Zn5PdLa6 [Cmmm, No. 65] | DFT (r2SCAN) | elastic stiffness constant C11 89.7 GPa | elastic stiffness constant C12 28.9 GPa | elastic stiffness constant C13 41.1 GPa | elastic stiffness constant C22 90.7 GPa | elastic stiffness constant C23 40.3 GPa | elastic stiffness constant C33 77.4 GPa